First-principles data

[r2SCAN+rVV10] Rh3SBr7 (space group P3m1, trigonal): average net Bader charge per Rh atom = 0.68 e, average net Bader charge per S atom = -0.21 e, average net Bader charge per Br atom = -0.26 e
[r²SCAN] AgHf2S4 (space group Fd-3m, cubic): average net Bader charge per Ag atom = 0.48 e, average net Bader charge per Hf atom = 2.14 e, average net Bader charge per S atom = -1.19 e
[r²SCAN] ScAgAl2 (space group P4/mmm, tetragonal): average net Bader charge per Sc atom = 1.41 e, average net Bader charge per Ag atom = -1.26 e, average net Bader charge per Al atom = -0.08 e
[r²SCAN] Y2RuGa4Ge2 (space group I4/mmm, tetragonal): average net Bader charge per Y atom = 1.60 e, average net Bader charge per Ru atom = -1.01 e, average net Bader charge per Ga atom = 0.15 e, average net Bader charge per Ge atom = -1.39 e